First-principles data

1. bare (010) face of beta-phase Ga2O3, reaction Ga* + NbF5(g) → [1 Nb in Ga's place, with 2 F adsorbed]* + GaF3(g) at a top Ga atom (originally bonded to 3 O), 1.37 nm² cell: RPBE//r2SCAN+rVV10 (remark: not checked against measurements; the surface is metastable, as it has a lower form) reaction energy of the conversion -1.67 eV
2. the third transition state in the aqueous cleavage of the Si-O bond of Si(OH)-O at a corner of the prism Si6O9, on the edge between its two triangles, whose other corners bear H (a cluster model of SiO2) by HF, 3 further explicit waters, etchant at 1 mol/L, associative path; at this point: Si-O breaks: B3LYP-D4/C-PCM Si-O distance (bond to the leaving group) 2.122 Å, magnitude of the imaginary frequency 70 cm-1
3. antiparallel bilayer of GaSe-type AlS on H-MoTe2 in AbA CbbC stacking, sites lettered from the bottom, anions in capitals, strained to a common lattice: rev-vdW-DF2 with spin-orbit coupling (remark: not checked against measurements) calculated band gap 0.57 eV
4. amorphous In-Ga-O with In:Ga = 1:1, O atom (bonded to 2 In and 2 Ga; 3.30 Å from the defect) at interstitial H (charge +1; as a hydroxyl; nearest metals Ga at 2.4 Å, In at 2.6 Å, Ga at 2.9 Å, In at 3.0 Å and In at 3.2 Å): r2SCAN (remark: not checked against measurements; a learned potential made the glass; without the cell's charged background, about 0.2 eV higher per unit of positive charge; with the core hole its sign may differ) initial-state O 1s binding-energy shift (relative to its element's mean in the defect-free film) 0.27 eV, initial-state O 1s binding-energy shift (relative to the same atom without the defect) 0.42 eV
5. Ti-doped tetragonal ZrO2 (P42/nmc) with 6.25% of the cation sites substituted, stress-free, one quasi-random Zr30Ti2O64 cell: HSE06 on r2SCAN+rVV10 geometries (remark: not checked against measurements) calculated band gap (counting any defect levels) 5.11 eV
6. gas-phase dissociative ionization e⁻ + dmbd → CH3C(CH2)C(CH)CH3 + H⁺ + 2 e⁻, parent molecule: 2,3-dimethyl-1,3-butadiene: CCSD(T)//ωB97X-D3(BJ) thermochemical threshold energy at 0 K 18.35 eV
7. Os2Al3 intermetallic (space group #139), randomly located osmium vacancy defects (V_Os), 6.0 per 100 lattice sites, or 15% of the Os sites: LDA on PBEsol geometries density of states at the Fermi level 0.33 states/(eV atom)
8. clean (110) facet of W, reaction [C4H3N]H* + MoCl5 → [C4H3N]MoCl4* + HCl at a full inhibitor layer of pyrrole (bound by pyrrole → C4H4N* + ½ H2; 4.7 per nm²), 1.48 nm² cell, gas at 10 Pa: transition-state theory on r2SCAN+rVV10 (remark: not checked against measurements; each molecule is taken to wait as the bound ion; from a constrained structure, not a true saddle; the adsorbed precursor is ionized, so this holds only at about one per cell; the separated products may be too high; with estimated vibrations) log10 of the net rate per site in s⁻¹, ignoring competing reactions (250 °C) -0.9, log10 of the net rate per site in s⁻¹, ignoring competing reactions (400 °C) 1.8, log10 of the net rate per site in s⁻¹, ignoring competing reactions (550 °C) 3.4
9. clean (11-20) surface of AlN, reaction In(CH3)3(g) → In(CH3)2* + CH3* (dissociative adsorption; In(CH3)2 goes to the N atom and CH3 to the Al atom) at two bonded surface atoms (bare Al and bare N), 1.07 nm² cell: r2SCAN+rVV10 (remark: the saddle covers only part of the step) In-N distance at the transition state (a bond that the reaction forms) 2.20 Å, C-Al distance at the transition state (a bond that the reaction forms) 2.59 Å, In-C distance at the transition state (a bond that the reaction breaks) 2.23 Å, lower bound on the transition state's imaginary frequency 49 cm-1
10. single gas-phase pair of neutral He and Ta atoms, lowest electronic state found, relative to the separate atoms: scalar-relativistic MP2 (remark: not checked against measurements; lacks spin-orbit coupling, which matters here) interaction energy (1.2 Å apart) 8.360 eV, interaction energy (1.3 Å apart) 5.287 eV, interaction energy (1.4 Å apart) 3.375 eV, interaction energy (1.5 Å apart) 2.205 eV, interaction energy (1.6 Å apart) 1.501 eV, interaction energy (1.8 Å apart) 0.830 eV
11. Si-site S in the (112)[1-10] symmetric tilt GB of MoSi2 (C11b), 4.89 solute atoms per nm²: LAK + Landauer transport (remark: the same calculation in r2SCAN missed its lab check on pure metals' clean boundaries; may not be converged; sensitive to the cell, as the crystal has few channels) specific resistance added to the clean boundary's -2.3 fΩ m², specific resistance 14.1 fΩ m², mean electron reflection probability 62.1 %, Landauer conductance per area 0.04413 ×10¹⁵ S/m²
12. InGaZnO4 in the amorphous state, H atom (neighbours Ga at 1.60 Å (which has 3 O), In at 2.19 Å (4 O); nearest O at 2.56 and 2.74 Å) at an O vacancy holding two H (charge 0; as two H on metals; the missing O was bonded to 1 In, 1 Ga and 1 Zn; nearest metals Ga at 1.8 Å, Zn at 2.2 Å, In at 2.3 Å, Zn at 2.8 Å and Ga at 3.6 Å): LAK on r2SCAN geometries (remark: such values missed their lab check, which had only other elements; a learned potential made the glass; includes a lasting rearrangement of the glass) quadrupole coupling C_Q of ²H 0.074 MHz, field-gradient asymmetry η 0.21
13. Al(CH3) adsorbed on Co(0001): rev-vdW-DF2 (remark: this method missed its lab check) formation energy (against Al(s), CH4(g) and H2(g)) -0.65 eV
14. hydroxylated monoclinic ZrO2(-111), with 4.5 bridging OH per nm², carrying the product of O-H* + Ru(EtCp)2 → O-Ru(EtCp)* + EtCpH, H2 adsorbed, 1.33 nm² cell: HSE06-D3(BJ)//r2SCAN+rVV10 (remark: not checked against measurements; the precursor's own reaction is doubtful) molecular adsorption energy (negative if bound) -0.21 eV
15. Ni(CH2CHCH2)* dissociation to Ni(CH2CHCH)* and H* on the Al/Ni-terminated NiAl(110) surface at a preadsorbed Al(CH3) coverage of 6.4 nm⁻², 0.94 nm² cell: r2SCAN+rVV10//rev-vdW-DF2 (remark: this method puts whole depositions too far uphill; the layer rearranges into a higher form than its reference, and a lower one may exist; an adsorbed state may be short-lived) reaction energy (each species adsorbed separately) 1.10 eV
16. Pt2CdZn intermetallic (space group #123): r2SCAN (remark: not checked against measurements) share of the Fermi surface area (open sheets) 95 %, share of the Fermi surface area (closed hole pockets) 5 %